* wurtzite GaN (space group P63mc), F on N's site next to Fe on Ga's site, charge +2, spin 5/2, about Cs symmetry, nucleus: Ga with 4 N at 1.93 to 1.96 Å, 3.2 Å from the atom with the most spin, mean of 2 alike, the higher in isotropic coupling's size of 2 such: PBEsol on HSE06 geometries e²qQ/h for ⁶⁹Ga -7.32 MHz, local spin population from Voronoi analysis 0.018 electrons
* beta-gallium(III) oxide (space group C2/m, monoclinic), Os atom occupying a Ga lattice site (Os(Ga)), charge +2, spin 3/2, on the Ga site with 6 O at a mean 2.00 Å, about Cs symmetry, nucleus: Ga with 4 O at 1.81 to 1.90 Å, 3.41 Å from the atom with the most spin, mean of 2 alike: HSE06 e²qQ/h for ⁶⁹Ga 27.2 MHz, quadrupolar asymmetry parameter η_Q 0.16, local spin population from Voronoi analysis 0.007 electrons, atomic s spin population ρ_s (PAW sphere) 0.002 electrons, integrated p spin density inside the atomic PAW sphere 0.004 electrons, d-orbital spin population in the atom's PAW sphere 0.003 electrons